Calculated properties

| formula | symmetry | case | functional | remark | result |
|---|---|---|---|---|---|
| (11$\bar{2}$0)-oriented SnZrBr$_6$ surface | R$\bar{3}$ | thickness t = 17.1 Å | r2SCAN+D3(BJ)-ATM | - | surface energy per unit area 0.22 J m⁻² |
| Ba$_4$GeTeI$_2$ | P2/m | Sb incorporated on the Ge sublattice (Sb$_{Ge}$), 1 of 4 replaced | vdW-DF-cx | doubtful: it includes the strain energy of another functional's geometry | substitution energy -1.48 eV |
| AuInTe4 | P-1 | - | HSE06 hybrid DFT | doubtful | electronic density of states near the Fermi level (within about 0.4 eV) 0.186 states/eV per atom |
| MgTe | - | (010) film, thickness ≈ 14 Å, S substituted for the outermost Te | DFT (PBEsol) | - | calculated bandgap energy 1.81 eV |
| Hf$_5$Ti$_2$C$_7$ | P$\bar{1}$ | Na incorporated on the Hf sublattice (Na$_{Hf}$) (site 3 of 3), 1 of 10 replaced | BLYP | doubtful: it includes the strain energy of another functional's geometry | substitution energy 6.19 eV |
| Sc$_2$CoGa | P4/mmm | - | HSE06 hybrid DFT | - | electronic density of states near the Fermi level (within about 0.4 eV) 0.344 states/eV per atom; near-E$_F$ spin polarization 19.24 %; largest single-site spin moment (m$_{max}$) 1.748 Bohr magnetons |
| ScFeAl | Amm2 | neutral Sc vacancy (next to 5 Al, 7 Fe and 4 Sc), 36-atom cell | DFT (PBEsol) | - | electronic density of states near the Fermi level (within about 0.4 eV) 0.841 states/eV per atom; near-E$_F$ spin polarization -15.55 %; net spin magnetic moment per cell 14.82 Bohr magnetons; largest single-site spin moment (m$_{max}$) 1.692 Bohr magnetons |
| Pd$_4$NiPt$_4$ | I4/mmm | - | HSE06 hybrid DFT | doubtful | alloy formation enthalpy from the I4/mmm parent compounds Pd$_4$Ni$_5$ and Pd$_4$Pt$_5$ -90.50 meV atom⁻¹ |